When amorphous Hf82Al10Mg8 oxide is calculated with r2SCAN+rVV10 (remark: a learned potential made the glass), the density ρ is 8.786 g/cm3, the Young's modulus (Y) is 158 GPa, the average cation coordination number is 6.21, the mean bond length ⟨d⟩ is 2.079 angstrom and the E_form is -3.64 eV per atom.